## WSSe (P-6m2, #187), -3% biaxial strain parallel to (0001), zero out-of-plane strain
SevenNet-0+D3(BJ) (machine-learned potential) results
strain energy per atom: 28.15 meV/atom
avg. in-plane stress (+ = tension): -8.319 GPa